ordered Hf0.5Zr0.5NbO4 [I-4, #82] | DFT-PBEsol | density 7.526 g/cm³ | mean distance to the nearest neighbour 2.008 Å | lattice constant a 5.024 Å | lattice constant c 10.20 Å | mean distance from the Nb site to its 4 nearest neighbours 1.986 Å
ordered W0.5Mo0.5SeTe [P3m1, #156], -1.5% uniaxial strain along [11-20] | rev-vdW-DF2 | hole mass (harmonic mean over directions) 1.276 m_e | energy relative to the unstrained cell 2.532 meV/atom | uniaxial stress, positive in tension -2.343 GPa
ordered Ge1.5Si1.5N4 [R3, #146] | DFT-PBE | lattice constant a 9.440 Å | lattice constant c 5.796 Å | density 4.613 g/cm³ | mean distance to the nearest neighbour 1.774 Å | shortest distance from Si to its first shell of neighbours 1.741 Å | longest distance from Si to its first shell of neighbours 1.800 Å
Ni8CO [P4/mmm], +1% uniaxial strain along [001] | DFT-PBEsol | net moment 0.24 μB/atom
Mn2AlB2 MAB phase [Cmmm], +1% uniaxial strain along [100] | DFT-PBE | longest distance from Al to its first shell of neighbours 2.274 Å | mean transverse strain -0.291 %
KO6Sn2Y [Fm-3m, #225] | DFT (LDA) (remark: doubtful: it includes the strain energy of another functional's geometry) | energy relative to the Amm2 structure 181.8 meV/atom
SiSn [Fm-3m] | GFN1-xTB (tight binding) | energy relative to the Cm structure 244.6 meV/atom
Cu2InO4Sc [P2/m, #10], +1% biaxial strain in the (001) plane | revPBE | volume 14.3 Å³/atom